DFT results

Formula	System	Functional	Remark	Peak absorption cross section at the oxygen K edge (1st peak out of 4) [Mb]	O K-edge absorption cross section at the 2nd of 4 peaks [Mb]	O K-edge absorption cross section at the 3rd of 4 peaks [Mb]	Photoabsorption cross-section σ at O K-edge peak 4 of 4 [Mb]
a-InGaZnO4 (cooling rate 3 K/ps)	O atom (neighbours Ga at 1.82 Å (which has 4 O), Zn at 1.89 Å (3 O), In at 2.23 Å (6 O); 2.67 Å from the defect) at an O vacancy (charge 0; the missing O was bonded to 1 Ga and 2 Zn; nearest metals Zn at 1.5 Å, Ga at 1.7 Å, Zn at 1.9 Å, Zn at 3.2 Å and Zn at 3.5 Å), broadened by 1 eV, energy scale aligned to the experimental peak of ZnO	r²SCAN with a full core hole	not checked against measurements; a learned potential made the glass	1.15	0.60	0.55	0.45